crystal  system  functional  remark  result
gaseous GeCl2(OEt)  name: dichloro(ethoxo)germanium  binary-encounter-Bethe (BEB) theory on Hartree-Fock orbitals with an ωB97M-V threshold  this method missed its lab check  maximum total electron-impact ionization cross section 15.3 Å²
gaseous GeMe3(NSi2H6)  name: (disilylamino)trimethylgermane  binary-encounter-Bethe (BEB) theory on Hartree-Fock orbitals with an ωB97M-V threshold  this method missed its lab check  maximum total electron-impact ionization cross section 21.7 Å²
gaseous Zr(vinyl)(NMe2)3  name: tris(dimethylamido)(vinyl)zirconium  binary-encounter-Bethe (BEB) theory on G0W0 levels//ωB97X-D3(BJ)  not checked against measurements  maximum total electron-impact ionization cross section 37.5 Å²; electron ionization (EI) cross-section peak energy 72 eV
gaseous SOF2  name: thionyl fluoride  binary-encounter-Bethe (BEB) theory on Hartree-Fock orbitals with an ωB97M-V threshold  this method missed its lab check  maximum total electron-impact ionization cross section 5.48 Å²
gaseous InH(OMe)  name: hydrido(methoxo)indium  binary-encounter-Bethe (BEB) theory on G0W0 levels//ωB97X-D3(BJ)  this method missed its lab check  maximum total electron-impact ionization cross section 10.1 Å²
gaseous AlCl2(NCO)  name: dichloro(isocyanato)aluminium  binary-encounter-Bethe (BEB) theory on Hartree-Fock orbitals with an ωB97M-V threshold  this method missed its lab check  maximum total electron-impact ionization cross section 12.0 Å²
gaseous TaI2  name: tantalum diiodide  binary-encounter-Bethe (BEB) theory on G0W0 levels//ωB97X-D3(BJ)  not checked against measurements; a ground state's spin is unsure  maximum total electron-impact ionization cross section 17.2 Å²; electron ionization (EI) cross-section peak energy 53 eV
gaseous [AlI3]2  name: aluminium triiodide dimer  binary-encounter-Bethe (BEB) theory on Hartree-Fock orbitals with an ωB97M-V threshold  this method missed its lab check  maximum total electron-impact ionization cross section 34.5 Å²
gaseous HNO3  name: nitric acid  binary-encounter-Bethe (BEB) theory on G0W0 levels//ωB97X-D3(BJ)  this method missed its lab check  maximum total electron-impact ionization cross section 6.30 Å²
gaseous GaMe(OSiH3)  name: methyl(siloxo)gallium  binary-encounter-Bethe (BEB) theory on G0W0 levels//ωB97X-D3(BJ)  this method missed its lab check  maximum total electron-impact ionization cross section 12.4 Å²
gaseous GeH3(NEtMe)  name: (ethylmethylamino)germane  binary-encounter-Bethe (BEB) theory on Hartree-Fock orbitals with an ωB97M-V threshold  this method missed its lab check  maximum total electron-impact ionization cross section 14.8 Å²
gaseous TePh2  name: diphenyltellurium  binary-encounter-Bethe (BEB) theory on Hartree-Fock orbitals with an ωB97M-V threshold  this method missed its lab check  maximum total electron-impact ionization cross section 30.0 Å²
gaseous TiCl4(NMe3)  name: tetrachloro(trimethylamine)titanium  binary-encounter-Bethe (BEB) theory on G0W0 levels//ωB97X-D3(BJ)  not checked against measurements  maximum total electron-impact ionization cross section 28.6 Å²; electron ionization (EI) cross-section peak energy 72 eV
gaseous PO(OH)2  name: dihydroxooxophosphorus  binary-encounter-Bethe (BEB) theory on Hartree-Fock orbitals with an ωB97M-V threshold  this method missed its lab check  maximum total electron-impact ionization cross section 7.16 Å²
gaseous In(OSiH3)  name: (siloxo)indium  binary-encounter-Bethe (BEB) theory on Hartree-Fock orbitals with an ωB97M-V threshold  this method missed its lab check  maximum total electron-impact ionization cross section 9.44 Å²
gaseous Zr(allyl)Cl3  name: (allyl)trichlorozirconium  binary-encounter-Bethe (BEB) theory on G0W0 levels//ωB97X-D3(BJ)  not checked against measurements  maximum total electron-impact ionization cross section 22.5 Å²; electron ionization (EI) cross-section peak energy 70 eV